rev-vdW-DF2 gives HfCp(NMe2)3 adsorbed on bare C54-TiSi2(001) (molecular adsorption, coverage 0.64 nm⁻²) (remark: partly dissociated, with a bond stretched by over 18%; the thin slab distorts; the surface is metastable, as it has a lower form) a shortest bond from adsorbate N to surface Ti of 2.19 Å.